Simulation summary

VInO4-I; PBEsol; min. optical phonon freq. at Γ (imag. as negative) 40.66 cm⁻¹
rhombohedral AgAuPdLa (R3m); SevenNet-l3i5 (machine-learned potential); min. optical phonon freq. at Γ (imag. as negative) 45.07 cm⁻¹
trigonal Be4Pb2S3Se3 (P3m1), same cell size and shape as Hg2Be4S3Se3; PBEsol; min. optical phonon freq. at Γ (imag. as negative) -64.38 cm⁻¹
cubic CoMnZrGe (F-43m), biaxially strained by +3% in the (001) plane; LDA; min. optical phonon freq. at Γ (imag. as negative) 170.8 cm⁻¹
tetragonal Sn2C (I-4m2); PBEsol; min. optical phonon freq. at Γ (imag. as negative) 27.44 cm⁻¹
Sc4Bi2AsTe (Cmmm); HISS; min. optical phonon freq. at Γ (imag. as negative) 65.65 cm⁻¹
rhombohedral MgCaAsI (R-3m); HSE06+D3; min. optical phonon freq. at Γ (imag. as negative) 38.63 cm⁻¹
monoclinic CoFe2Pt6Zr3 (C2/m); PBEsol; min. optical phonon freq. at Γ (imag. as negative) 81.63 cm⁻¹
orthorhombic Zn3Hg2S2Te3 (Imm2); PET-MAD-S 1.6 (machine-learned potential); min. optical phonon freq. at Γ (imag. as negative) 11.20 cm⁻¹
KNaCu2Se2 (P-3m1), -3% biaxial strain in the (0001) plane; PET-OMAD-S+D3(BJ) (machine-learned potential); min. optical phonon freq. at Γ (imag. as negative) 59.89 cm⁻¹
cubic PtBe5 (F-43m); r²SCAN; min. optical phonon freq. at Γ (imag. as negative) 284.2 cm⁻¹; average κL at room temperature 19.70 W/(m·K); isotropic average of the lattice thermal conductivity tensor at room temperature in the absence of isotopic disorder 19.94 W/(m·K)
Cu2InAlTe2Se2 (P1); r²SCAN; min. optical phonon freq. at Γ (imag. as negative) 58.51 cm⁻¹
orthorhombic AuKRbAs (Ama2), at 1.5 GPa; r²SCAN; min. optical phonon freq. at Γ (imag. as negative) 45.59 cm⁻¹
tetragonal HfSb2 (P4/nmm), under +6.75% shear between [110] and [001]; PET-OMAD-S (machine-learned potential); min. optical phonon freq. at Γ (imag. as negative) 64.06 cm⁻¹
orthorhombic BiGaO4 (Cmmm); LDA (remark: doubtful); min. optical phonon freq. at Γ (imag. as negative) 37.96 cm⁻¹
trigonal Ag2SrSe2 (P-3m1); optB88-vdW; min. optical phonon freq. at Γ (imag. as negative) 57.32 cm⁻¹